Within sX-LDA, the (100) surface plane of BaSbO2Cl in Cmcm (film thickness 5.8 Å) is found to have a computed direct band gap of 2.847 eV.
The Fe_Ti defect (site 2 of 2) in Zr4Ti3N7 in P-1 (1 of 6 replaced) was studied in LDA, where its near-Fermi-level density of states (DOS, window half-width ≈ 0.4 eV) equals 0.379 states/eV per atom, its spin polarization P close to the Fermi level equals -9.79 %, its net spin magnetisation per cell equals 3.284 Bohr magnetons and its maximum local spin moment equals 3.225 Bohr magnetons.
Within PBEsol, the (010) surface plane of PuNiC2 in Amm2 (film thickness 9.0 Å) is found to have a net magnetic moment μ of 1.36 μB per atom.
Within LDA, the V_S^× defect (site 4 of 7) in Pt3SnSeS7 in Cm (24-atom supercell) is found to have a computed widest DOS gap near the Fermi level EF of 0.309 eV and a computed highest occupied to lowest unoccupied eigenvalue gap of 0.309 eV.